Calculated properties

When LaMgPt4Al2 (space group R-3m) is calculated with DFT (r2SCAN), the states at the Fermi level per eV per atom of its element (La 5d) is 0.56, the states at the Fermi level per eV per atom of its element (La 4f) is 0.082, the states at the Fermi level per eV per atom of its element (Pt 5d) is 0.17 and the states at the Fermi level per eV per atom of its element (Al 3p) is 0.40.

When Ba2Rh3PdSb4 (space group P-4m2) is calculated with DFT (r2SCAN), the states at the Fermi level per eV per atom of its element (Ba 5d) is 0.45, the states at the Fermi level per eV per atom of its element (Rh 4d) is 0.67, the states at the Fermi level per eV per atom of its element (Pd 4d) is 0.35, the states at the Fermi level per eV per atom of its element (Sb 5s) is 0.041 and the states at the Fermi level per eV per atom of its element (Sb 5p) is 0.46.

We ran DFT (r2SCAN) on Ca2Ni3Ge5 (space group Ibam) and found that its states at the Fermi level per eV per atom of its element (Ca 3d) is 0.24, its states at the Fermi level per eV per atom of its element (Ni 3d) is 0.35, its states at the Fermi level per eV per atom of its element (Ge 4s) is 0.044 and its states at the Fermi level per eV per atom of its element (Ge 4p) is 0.28.

When ScHfCu2Sn2 (space group P3m1) is calculated with DFT (r2SCAN), the states at the Fermi level per eV per atom of its element (Sc 3d) is 0.67, the states at the Fermi level per eV per atom of its element (Hf 5d) is 0.90, the states at the Fermi level per eV per atom of its element (Cu 3d) is 0.091, the states at the Fermi level per eV per atom of its element (Sn 5s) is 0.010 and the states at the Fermi level per eV per atom of its element (Sn 5p) is 0.14.